First-principles data

formula, symmetry, theory, mean atomic volume [A^3/atom]
ordered Sn₀.₂₅Si₀.₇₅O₂, C2, rigid-ion Morse (force field), 15
MgCaCl₄, P2/m, PBE+D3(BJ), 25